BaLa₂Ir [R3̄m], +1% biaxial strain in the (0001) plane by TM → mean atomic volume 39.8 Å^3/atom
La₂CrAlO₆ [P4/mmm], on the lattice of Ac2CrAlO6 by M05-2X → net spin moment 0.30 μB per atom
Ga₂NSb [P3m1], at 10 GPa by HSEsol → calculated band-gap energy 0.00 eV
HfRh₆Sn [P4/mmm] by PET-OMat-S (machine-learned potential) → second-order elastic constant C44 125.1 GPa, Poisson's ratio ν_H in the Hill approximation 0.302, polycrystalline longitudinal sound velocity 5.095 km/s, transverse wave speed c_T in a polycrystalline solid 2.713 km/s, Debye temperature (elastic) 362.6 K